DFT-LDA gives a 6-layer stack of WSe2 in AbA CaC AbA CaC AbA BcB stacking (sites lettered from the bottom, anions in capitals) (remark: not checked against measurements) a lattice constant (fixed at the monolayer value) of 3.252 angstrom, a ΔV (top vacuum − bottom vacuum) of -65.9 mV and a P_2D (out of plane, positive upward) of -0.583 pC/m. rev-vdW-DF2 predicts that a ZrSSe/ZrSe2 van der Waals bilayer sliding from AbC AcB to AbC BaC stacking, upper ZrSSe layer with Se facing ZrSe2, S facing vacuum and Zr in between (stacking sequence read from the bottom up, capital letters denote anions, lattice-matched by strain) (remark: not checked against measurements) has a lattice parameter a of 3.740 angstrom, a change in the electrostatic potential discontinuity, top-side minus bottom-side vacuum of -185.5 mV and a magnitude of ΔP_2D/2 on switching (out-of-plane dipole per unit area) of 0.821 pC/m. GGA-PBEsol gives an α-In2Se3-type monolayer of In2SeTe2 (Se-In-Te-In-Te from the bottom) (relaxed from a polar start, fourfold metal below and sixfold above) (remark: not checked against measurements; another form is lower than the polar one) a lattice parameter a of 4.198 angstrom. r²SCAN+rVV10 gives a bilayer of H-MoSTe (S-Mo-Te from the bottom) sliding from AbA BcB to AbA CaC stacking (anion positions in capital letters, lowest atomic plane first) a lattice constant (fixed at the monolayer value) of 3.350 angstrom. DFT-LDA gives a bilayer of PtSSe (Se-Pt-S from the bottom) on H-MoTe2 sliding from AbA BaC to AbA CbA stacking (stacking sequence read from the bottom up, capital letters denote anions, lattice-matched by strain) (remark: not checked against measurements) a lattice parameter a of 3.526 angstrom, a change in the electrostatic potential discontinuity, top-side minus bottom-side vacuum of -44.8 mV, a magnitude of ΔP_2D/2 on switching (out-of-plane dipole per unit area) of 0.198 pC/m, an E_barrier for sliding from AbA BaC of 39.18 meV per unit cell, an area-normalized sliding barrier from the AbA BaC state of 3.639 meV/Å² and a sliding barrier (out of AbA CbA stacking) of 7.35 meV per unit cell. rev-vdW-DF2 gives a two-layer WSSe stack with atomic planes S, W, Se, Se, W, S from bottom to top, under interlayer sliding from AbA BcB into AbA CaC stacking (P = 1 GPa along the layer normal, ABC notation starting at the bottom, uppercase for anion sites) (remark: not checked against measurements) a lattice constant (fixed at the monolayer value) of 3.234 angstrom, a change in the electrostatic potential discontinuity, top-side minus bottom-side vacuum of 102.9 mV, a magnitude of ΔP_2D/2 on switching (out-of-plane dipole per unit area) of 0.455 pC/m, a C11 (2D, monolayer) of 137.3 N/m and a C12 (2D, monolayer) of 26.4 N/m. r²SCAN+rVV10 gives AbbA/CaaC/BccB/CbbC-stacked 4-layer GaS (anion positions in capital letters, lowest atomic plane first) a lattice constant (fixed at the monolayer value) of 3.576 angstrom. DFT-LDA predicts that a parallel bilayer of CdI2-type ZnBr2 on PtSe2 sliding from AbC AbC to AbC BcA stacking (stacking sequence read from the bottom up, capital letters denote anions, lattice-matched by strain) (remark: not checked against measurements) has a lattice parameter a of 3.669 angstrom, a change in the electrostatic potential discontinuity, top-side minus bottom-side vacuum of -92.4 mV, a magnitude of ΔP_2D/2 on switching (out-of-plane dipole per unit area) of 0.409 pC/m, a sliding barrier relative to AbC BcA stacking of 17.22 meV per unit cell, a sliding barrier per area (out of AbC BcA stacking) of 1.477 meV/Å² and an E_b for sliding from AbC AbC stacking of 13.17 meV per unit cell. DFT-LDA predicts that a bilayer of boron phosphide on MoSSe (S-Mo-Se from the bottom) sliding from AbA Ba to AbA Cb stacking (sites lettered from the bottom, anions in capitals, strained to a common lattice) (remark: not checked against measurements) has a lattice parameter a of 3.181 angstrom, a change in the electrostatic potential discontinuity, top-side minus bottom-side vacuum of 79.5 mV, a magnitude of ΔP_2D/2 on switching (out-of-plane dipole per unit area) of 0.352 pC/m, a sliding barrier (out of AbA Cb stacking) of 27.40 meV per unit cell, a sliding barrier per area (out of AbA Cb stacking) of 3.125 meV/Å² and a sliding barrier (out of AbA Ba stacking) of 0.63 meV per unit cell. optB86b-vdW predicts that a two-layer MoSSe stack with atomic planes S, Mo, Se, Se, Mo, S from bottom to top, under interlayer sliding from AbA BcB into AbA CaC stacking (+2% in-plane biaxial strain, sites labeled bottom to top, uppercase for anions and lowercase for cations) (remark: not checked against measurements) has a lattice const. (fixed to the 1L value at this strain) of 3.290 angstrom, a change in the electrostatic potential discontinuity, top-side minus bottom-side vacuum of 92.0 mV, a magnitude of ΔP_2D/2 on switching (out-of-plane dipole per unit area) of 0.407 pC/m, a C11 (2D, monolayer) of 109.5 N/m and a C12 (2D, monolayer) of 25.3 N/m. DFT-LDA gives a bilayer of GaSe-type In2SeTe (Se-In-In-Te from the bottom) sliding from AbbA BaaB to AbbA CbbC stacking (anion positions in capital letters, lowest atomic plane first) (remark: not checked against measurements) a lattice constant (fixed at the monolayer value) of 4.097 angstrom, a change in the electrostatic potential discontinuity, top-side minus bottom-side vacuum of -27.8 mV, a magnitude of ΔP_2D/2 on switching (out-of-plane dipole per unit area) of 0.123 pC/m, a ΔE_slide from AbbA CbbC stacking of 31.22 meV per unit cell, a sliding barrier per area (out of AbbA CbbC stacking) of 2.148 meV/Å² and an interlayer sliding barrier for sliding away from AbbA BaaB stacking of 18.79 meV per unit cell. optB86b-vdW predicts that a bilayer of GaSe-type GaInSe2 (Se-Ga-In-Se from the bottom) on SnSe2 sliding from AbC AbbA to AbC BccB stacking (stacking sequence read from the bottom up, capital letters denote anions, lattice-matched by strain) (remark: not checked against measurements) has a lattice parameter a of 3.862 angstrom, a change in the electrostatic potential discontinuity, top-side minus bottom-side vacuum of 12.8 mV and a magnitude of ΔP_2D/2 on switching (out-of-plane dipole per unit area) of 0.057 pC/m.